Crystal	System	Theory	Remark	Core-level C 1s binding-energy shift (relative to C bonded to 2 H and 2 C in gaseous BuOH, 1.51 and 1.52 Å from its heavy neighbours) [eV]
dried a-SiO2 with strained, exposed Si atoms and 1.4 free OH groups per nm²	C atom (bonded to 2 H and 2 C; C-C 1.51 to 1.53 Å) of intact adsorbed BuOH, coverage = 0.69/nm2	HSE06 ΔSCF on r2SCAN+rVV10 geometries	not checked against measurements; one small patch, and a learned potential made the glass; the surface is metastable, as it has a lower form	1.01